Calculated properties

Formula, Symmetry, Method, Result
KBeMnS3, Cmcm, r2SCAN, hole mass (along c) 0.67 m_e; hole mass (along a) 1.6 m_e
Al2GeHf, I4/mmm, r2SCAN, interband ε2 (0.5 eV) 12; interband ε2 (0.75 eV) 8.5; interband ε2 (1 eV) 47; interband ε2 (1.25 eV) 30; interband ε2 (1.5 eV) 24; interband ε2 (2 eV) 32
CaNbPd6, P4/mmm, r2SCAN, "electrons per atom (filled shells, Nb 4d) 4.0; band centre from the Fermi level (filled shells, Nb 4d) -3.20 eV; electrons per atom (filled shells, Pd 4d) 9.3; band centre from the Fermi level (filled shells, Pd 4d) -2.86 eV"
AgAu4CaMg2, R-3m, r2SCAN, mean Bader basin volume (Ca) 13.3 Å³; mean Bader basin volume (Mg) 6.3 Å³; mean Bader basin volume (Ag) 17.1 Å³; mean Bader basin volume (Au) 28.7 Å³
Co2GeLa5, I4/mcm, r2SCAN, nearest neighbours (La–Co) 2.95 Å; nearest neighbours (La–Ge) 3.33 Å
S2SrZn, Pnma, r2SCAN, r2SCAN gap without the coupling 3.11 eV
TiIBr2, Amm2, r²SCAN+U+rVV10, mean field temperature 424 K; Curie Weiss temperature -333 K; magnon bandwidth 243 meV; fastest magnon speed 110 km/s
MoNi6Zn, Pmm2, r2SCAN, mean Bader basin volume (Mo) 12.9 Å³; mean Bader basin volume (Ni) 11.1 Å³; mean Bader basin volume (Zn) 10.5 Å³
CoTaWO6, P42nm, r²SCAN+U shifted to the HSE06 gap, refractive index at 589 nm (across c) 2.65; refractive index at 589 nm (along c) 2.53
Cl5Fr2NbO, I4mm, r²SCAN+rVV10 shifted to the HSE06 gap, onset of direct absorption at 1 per μm 3.63 eV; calculated onset above band gap 0.28 eV; onset of direct absorption at 10 per μm 4.24 eV; direct absorption at 589 nm 0.00 per μm; efficiency of an ideal solar cell 0.5 μm thick by direct absorption 0.6 %
Y2Th, R-3m, r2SCAN, volume 32.5 Å³/atom
Cl5FNa6, C2/m, r²SCAN shifted to the HSE06 gap, refractive index at long wavelengths 1.56; electronic permittivity 2.43; refractive index at 589 nm 1.57; birefringence at long wavelengths 0.000; birefringence at 589 nm 0.000; Abbe number 51
Ba3RhIn3, C2/m, r2SCAN, "electrons per atom (filled shells, Ba 5p) 5.9; band centre from the Fermi level (filled shells, Ba 5p) -14.02 eV; electrons per atom (filled shells, Rh 4d) 8.7; band centre from the Fermi level (filled shells, Rh 4d) -1.82 eV; electrons per atom (filled shells, In 5s) 1.5; band centre from the Fermi level (filled shells, In 5s) -5.19 eV"
AgPdSc, Cmcm, r2SCAN, colour CIELAB (L*) 74; colour CIELAB (a*) 7; colour CIELAB (b*) 6; colour CIELAB (C*) 9
Br4EuLi, I41/a, r²SCAN+rVV10, site moments (Eu) 6.38 μB; site moments (Br) -0.09 μB
Br6CsK2Tl, R3, r²SCAN+rVV10, mean Bader charge (Cs) 0.85 e; mean Bader charge (K) 0.85 e; mean Bader charge (Tl) 1.19 e; mean Bader charge (Br) -0.62 e